First-principles data

compound	symmetry	functional	remark	highest phonon wavenumber at q = 0 (without LO–TO splitting) [cm⁻¹]
Zn3Se2Te	P3m1	PBEsol+U+D4	without LO-TO splitting	235
HfRhPtAu	Pmmm	HSE06 hybrid DFT	without LO-TO splitting	194
CuAg3	I4/mmm	PET-MAD-S 1.6 (machine-learned potential)	without LO-TO splitting	179
CdNiRhSc	F-43m	DFT-LDA	without LO-TO splitting	230